Computed values

Within r²SCAN with spin–orbit coupling, electron transport in ZnAlON (Pmc21, no. 26) is found to have a maximum PF/τ at room temperature of 2.2 ×10¹⁰ W/(m K² s), a maximum PF/τ at 600 K of 6.1 ×10¹⁰ W/(m K² s) and a maximum PF/τ at 900 K of 11 ×10¹⁰ W/(m K² s).